1. intermediate along the gas-phase ligand metathesis ZrCl4 + Al(N(CH3)2)3 → Zr(N(CH3)2)Cl3 + Al(N(CH3)2)2Cl, S = 0, new bonds formed and old bonds not yet broken: r2SCAN-D4//ωB97X-D3(BJ) (remark: not checked against measurements) enthalpy at 298 K relative to the separated reactants -172.2 kJ/mol
2. lead zirconate (Pbam), Pt_i center: HSE06 (remark: a lower state may be missing; spin-orbit coupling matters here, and is left out; less sure for a partly filled d or f shell; the host's gap is unsure; this method missed its lab check) transition level above valence band (0/-2) 3.34 eV, transition level below conduction band (0/-2) 0.59 eV, transition level above valence band (-2/-4) 3.36 eV, transition level below conduction band (-2/-4) 0.57 eV
3. amorphous gallium zinc oxide with an atomic Ga:Zn ratio of 5:1, H that isn't a hydroxyl's at an O vacancy holding one H (charge 0; with one electron trapped on metals): LAK on r2SCAN geometries (remark: not checked against measurements; a learned potential made the glass; such forms are almost never the stable ones; some sites may ionize in a larger cell; some sites aren't minima in HSE06) isotropic ¹H hyperfine coupling (mean over 32 sites) 89 MHz, isotropic ¹H hyperfine coupling (lowest of 32 sites) -2.0 MHz, isotropic ¹H hyperfine coupling (highest of 32 sites) 265 MHz, scatter (1σ) of the isotropic ¹H hyperfine coupling (over 32 sites) 80 MHz, isotropic ¹H hyperfine coupling (mean over the 5 sites where it's bonded to 1 Ga) 27 MHz, isotropic ¹H hyperfine coupling (mean over the 16 sites where it's bonded to 2 Ga) 92 MHz
4. gaseous Hf(NMe2)3(SMe), name: tris(dimethylamido)(methanethiolato)hafnium: PBE0-D3(BJ)//ωB97X-D3(BJ) (remark: not checked against measurements) vertical ionization energy 7.42 eV, adiabatic ionization energy 7.04 eV
5. carbon (Fd-3m), Cu_i center, 1 × 10²⁰ cm⁻³ defects in the -2 charge state, 1 unpaired electron each, excluding scattering by free carriers: HSE06 (partly with r2SCAN force constants) + T-matrix and Boltzmann transport (remark: the same calculation in r2SCAN missed its lab check on dopants that give free carriers; leaves out scattering by the defect's spin or reorientation; from a small supercell, whose images affect the defect strongly) mean phonon-defect scattering rate from the force-constant change alone (4 THz) 1.6 ns⁻¹, mean phonon-defect scattering rate from the force-constant change alone (6 THz) 9.9 ns⁻¹, mean phonon-defect scattering rate from the force-constant change alone (8 THz) 43 ns⁻¹, mean phonon-defect scattering rate from the force-constant change alone (12 THz) 200 ns⁻¹, mean phonon-defect scattering rate from the force-constant change alone (16 THz) 260 ns⁻¹, mean phonon-defect scattering rate from the force-constant change alone (24 THz) 190 ns⁻¹
6. hexagonal lanthanum oxide, Mn_i center: HSE06 (remark: a lower state may be missing; a further charge may be stable; this method missed its lab check) lowest stable charge -5 e
7. second transition state in the aqueous cleavage of the Si-N bond of SiCl(OH)2-NHSiH3 (a cluster model of nitride with leftover Cl) by HF2⁻, 3 further explicit waters, etchant at 1 mol/L, associative path; at this point: Si-N breaks: B3LYP-D4/C-PCM Si-N distance (bond to the leaving group) 2.405 Å, magnitude of the imaginary frequency 192 cm-1
8. six-coordinate site of α-AlF3(01-12), reaction Al* + F* + Hhfac(g) → Al(hfac)* + HF(g) at a top Al atom (originally bonded to 6 F), 1.92 nm^2 surface supercell: ωB97M-V//r2SCAN+rVV10 (remark: not checked against measurements) reaction energy of the ligand's uptake -1.20 eV